Simulation summary

* Si, pair made of substitutional nitrogen and substitutional germanium, charge +1, C3v symmetry, local vibrational mode: the only one, 2-fold degenerate: PBEsol at r2SCAN's lattice (remark: may depend on the cell's size and k-points) harmonic wavenumber 516 cm-1
* a-SiO2 with 4.1 surface OH sites per nm², band of the Si-O stretch of OH bonded to Si (mixed with the motion of the slab's own bonds; 3 modes per cell) at the reacting site before the step O-H* + SiMe3Cl → O-SiMe3* + HCl, supercell cross-section 1.5 nm²: r2SCAN+rVV10 (remark: such values missed their lab check in r2SCAN+rVV10; one small patch, and a learned potential made the glass) harmonic wavenumber (intensity-weighted mean) 955 cm-1, harmonic wavenumber with D in place of H 946 cm-1
* hydroxylated monoclinic HfO2(-111) with terminal and bridging OH densities of 2.3 and 2.3 nm⁻² respectively, band of the Hf-Cl stretch of Cl bonded to two Hf (one mode per cell) at the reacting site after the step O-H* + O-HfCl3* → (O)2HfCl2* + HCl (earlier: HfCl4 binds at O-H and loses Cl as HCl), supercell cross-section 1.3 nm²: GGA-PBEsol (remark: such values missed their lab check in r2SCAN+rVV10; the product may have lower forms) harmonic wavenumber 349 cm-1
* gaseous SiF(OH), name: fluoro(hydroxo)silicon: ωB97X-D3(BJ) harmonic wavenumber (mode 1 of 6 in ascending order) 332 cm-1, harmonic wavenumber (mode 2 of 6 in ascending order) 505 cm-1, harmonic wavenumber (mode 3 of 6 in ascending order) 752 cm-1, harmonic wavenumber (mode 4 of 6 in ascending order) 836 cm-1, harmonic wavenumber (mode 5 of 6 in ascending order) 906 cm-1, harmonic wavenumber (mode 6 of 6 in ascending order) 3863 cm-1
* 4H-SiC (P6_3mc), pair made of hydrogen at an interstitial site and nitrogen on the carbon site, 4H polytype, charge 0, Cs symmetry, local vibrational mode: the 4th highest of 4, in a phonon gap: r2SCAN meta-GGA (remark: its lab check passed, but had no case like this) harmonic wavenumber 686 cm-1, harmonic wavenumber (¹⁵N in place of ¹⁴N at the defect's N) 670 cm-1
* gaseous NbH3⁻, quartet, anion of: niobium trihydride: ωB97X-D3(BJ) harmonic wavenumber (mode 1 of 6 in ascending order) 376 cm-1, harmonic wavenumber (mode 2 of 6 in ascending order) 507 cm-1, harmonic wavenumber (mode 3 of 6 in ascending order) 508 cm-1, harmonic wavenumber (mode 4 of 6 in ascending order) 1438 cm-1, harmonic wavenumber (mode 5 of 6 in ascending order) 1438 cm-1, harmonic wavenumber (mode 6 of 6 in ascending order) 1497 cm-1
* β-Si3N4(0001) with 6.0 NH2 and 6.0 NH per nm², band of the rock of NH2 bonded to Si (the 3rd highest in wavenumber of 3 such; one mode per cell) at the reacting site after the step N-H* + Hf(NMe2)4 → N-Hf(NMe2)3* + HNMe2, 1.5 nm² cell: r2SCAN+rVV10 (remark: such values missed their lab check in r2SCAN+rVV10; the product may have lower forms; less sure, as it couples to atoms that were held) harmonic wavenumber 803 cm-1, harmonic wavenumber with D in place of H 608 cm-1
* α-Al2O3 (R-3c), pair made of hafnium on the aluminum site and carbon on the oxygen site, charge -1, C1 symmetry, local vibrational mode: the highest of 2: PBEsol at r2SCAN's lattice (remark: its lab check passed, but had no case like this) harmonic wavenumber 1040 cm-1